1. Ruddlesden-Popper Ba2PbO4: CHGNet 0.3.0 (machine-learned potential) c44 26.96 GPa, Poisson's ratio from the Hill-averaged bulk and shear moduli 0.334, longitudinal wave velocity of the polycrystalline aggregate 4.273 km/s, transverse acoustic velocity vT in polycrystalline form 2.135 km/s, Debye temperature from elastic constants 269.7 K